Calculated properties

| Crystal | System | Functional | Remark | Mean Δ bond vector, doped vs undoped, in cation layer 1 from the dopant-side face [Å] | Mean Δ bond vector, doped vs undoped, in cation layer 2 from the dopant-side face [Å] | Mean Δ bond vector, doped vs undoped, in cation layer 3 from the dopant-side face [Å] | Mean Δ bond vector, doped vs undoped, in cation layer 4 from the dopant-side face [Å] | Mean Δ bond vector, doped vs undoped, in cation layer 5 from the dopant-side face [Å] | Mean Δ bond vector, doped vs undoped, in cation layer 6 from the dopant-side face [Å] |
|---|---|---|---|---|---|---|---|---|---|
| vacuum-separated ZrO2 (001) slab containing 6 cation layers and constructed from the monoclinic structure (space group P21/c) | 2×1 cell, bare, La–F codoped (1 La for Zr, 1 F for O) per 54 Å² cell, dopants in the outermost cation layer | r²SCAN+rVV10 | not checked against measurements | 0.57 | 0.22 | 0.07 | 0.03 | 0.02 | 0.02 |